Calculated properties

Q: What does r²SCAN give for a (001) film of SrCuSn2 (about 9 Å thick, with Pb for the outermost Sn)?
A: The WF is 3.80 eV.

Task: estimate the GGA-PBEsol result for a trigonal PtB(11$\bar{2}$0) slab in No. 164 (4.6 Å film) (remark: doubtful).
Answer: WF 5.32 eV

Q: What does mBEEF give for an orthorhombic MgPd$_2$As(100) slab in No. 63 (8.3 Å film)?
A: The WF is 4.48 eV.

Task: estimate the HSE03 result for a monoclinic Sc$_5$HfN$_6$(010) slab in No. 12 (14.2 Å film).
Answer: WF 2.00 eV

Task: estimate the r2SCAN+rVV10 result for a tetragonal HfRhNiZn(100) slab in No. 119 (8.1 Å film).
Answer: WF 4.37 eV

Task: estimate the r²SCAN result for a tetragonal Lu$_2$Ni$_2$In(100) slab in No. 127 (10.8 Å film).
Answer: WF 3.18 eV

As measured, Pd (Fm-3m) has a work function of 5 eV (polycrystal, preferred literature value).
Task: estimate the vdW-DF-C09 result for a Pd(311) slab (3.5 Å film).
Answer: WF 4.81 eV

Task: estimate the r²SCAN result for a hexagonal Hf$_6$Si$_2$P(10$\bar{1}$0) slab in No. 189 (12.4 Å film).
Answer: WF 3.93 eV

Task: estimate the GGA-PBEsol result for a tetragonal Sc$_4$RuZn(101) slab in No. 123 (12.4 Å film).
Answer: WF 3.04 eV

Q: What does HISS give for a (100)-cut slab of YZrGe (about 8 Å thick (on the ordered crystal's own axes))?
A: The WF is 3.50 eV.

Task: estimate the rVV10 result for a 2D sheet of monoclinic HfTa$_2$Te$_6$ in No. 12 (1 layer).
Answer: WF 4.74 eV

Task: estimate the r²SCAN result for a (010)-cut slab of TiPt$_2$ (about 8 Å thick, with Pd for the outermost Pt).
Answer: WF 4.28 eV

Q: What does HSE give for a rhombohedral Ir$_3$Al$_4$(0001) slab in No. 166 (6.7 Å film) (remark: doubtful)?
A: The WF is 4.46 eV.

Q: What does GGA-PBEsol give for a (0001)-cut slab of Co$_2$Si$_3$ (about 9 Å thick, with Al for the outermost Si)?
A: The WF is 3.95 eV.

Q: What does GGA-PBEsol give for a rhombohedral PdNi$_7$(11$\bar{2}$0) slab in No. 166 (5.0 Å film)?
A: The WF is 4.65 eV.

Q: What does HISS give for the (101) surface of Nb2MoGa2 in P4/mbm (7.8 Å film)?
A: The WF is 4.02 eV.

Q: What does DFT-LDA give for a tetragonal Ta$_2$Cr(001) slab in No. 139 (19.3 Å film)?
A: The WF is 4.40 eV.

Q: What does r²SCAN give for a monoclinic Ba$_4$Sr$_2$Ca$_3$(010) slab in No. 12 (9.3 Å film)?
A: The WF is 2.44 eV.

Task: estimate the r2SCAN+D3(BJ) result for a sheet of GeSeTe in C2/m (2 layers).
Answer: WF 4.71 eV

Q: What does r²SCAN give for the (100) surface of Na2PtS2 in Cmc21 (5.3 Å film)?
A: The WF is 4.36 eV.

Task: estimate the HISS+SOC result for the (110) surface of PdAu2Sn2Sb2 in C2/m (11.9 Å film).
Answer: WF 4.61 eV

Task: estimate the HSE12s result for a tetragonal VAu$_8$(001) slab in No. 139 (6.0 Å film) (remark: not the ground state; doubtful).
Answer: WF 4.71 eV

Task: estimate the GGA-PBEsol result for the (100) surface of Sc4TiN4 in I4/m (13.9 Å film).
Answer: WF 2.58 eV

Q: What does HSEsol give for the (010) surface of MnNi5 in Cmmm (15.7 Å film) (remark: doubtful)?
A: The WF is 4.52 eV.